{"formula": "TiWN", "sg": "P31m", "xc": "MACE-MPA-0 (machine-learned potential)", "cell volume per atom [A^3/atom]": 12.2}
{"formula": "trigonal In₂Se", "sg": "P3̄m1", "case": "biaxially strained by -1.5% in the (112̄0) plane", "xc": "HSEsol", "remark": "without LO-TO splitting", "highest optical phonon frequency at Γ [cm^-1]": 136}
{"formula": "Cs₂NaFeCl₆ double perovskite", "sg": "Fm3̄m", "case": "applied [001]–[110] shear of +0.75%", "xc": "DFT-LDA", "magnetization M [Bohr magnetons per atom]": 0.50}
{"formula": "tetragonal Y₂HfIn₃", "sg": "P4/mmm", "xc": "PET-OMAD-S (machine-learned potential)", "lowest optical-branch frequency at the BZ center (negative for an imaginary mode) [cm^-1]": 58.02}